Simulation summary

O + As system (two neutral atoms in free space), lowest electronic state found, classical scattering by the repulsive part of the potential, by centre-of-mass energy / scalar-relativistic r2SCAN (remark: not checked against measurements) / momentum-transfer cross section (at 100 eV): 2.46 Å² / momentum-transfer cross section (at 300 eV): 1.46 Å² / momentum-transfer cross section (at 1000 eV): 0.679 Å² / momentum-transfer cross section (at 3000 eV): 0.304 Å²
K + Sc system (two neutral atoms in free space), lowest electronic state found, classical scattering by the repulsive part of the potential, by centre-of-mass energy / scalar-relativistic LDA (remark: not checked against measurements) / momentum-transfer cross section (at 100 eV): 3.51 Å² / momentum-transfer cross section (at 300 eV): 1.98 Å² / momentum-transfer cross section (at 1000 eV): 0.948 Å² / momentum-transfer cross section (at 3000 eV): 0.424 Å²